DFT results

DFT-PBEsol run on hexagonal La2In [P63/mmc], (11-20) facet finished: surface energy = 0.80 J/m2
DFT-r2SCAN run on cubic Cr4SiSe8 [F-43m] finished: volume = 21.7 Å³/atom
DFT-r2SCAN run on orthorhombic Mg2(BO3)F [Pnma] finished: bulk modulus = 132 GPa
r2SCAN, intrinsic part, bands filled at 300 K run on W3CoB3 [Cmcm] finished: spin Hall conductivity in r2SCAN with the spin along its own flow = 162 ħ/e S/cm, spin Hall conductivity in r2SCAN = -883 ħ/e S/cm
DFT-r2SCAN run on orthorhombic La2PtCu3 [Fmmm] finished: volume = 21.1 Å³/atom
DFT-r2SCAN run on orthorhombic Mn2Co3Ga [Cmmm], (001) facet finished: surface energy = 2.04 J/m2
TASK run on monoclinic BaSn3S4 [Pm] finished: theoretical excess of the least direct gap over the band gap in TASK = 0.00 eV
a photodiode's simulation (drift-diffusion, with HSE06's gap and AMSET on r2SCAN's bands) run on YAlO3 [Pnma] (remark: for evenly absorbed light, since the calculation absorbs none) finished: photodiode bandwidth = 4.33 GHz, saturation current density = 3112.6 A/cm²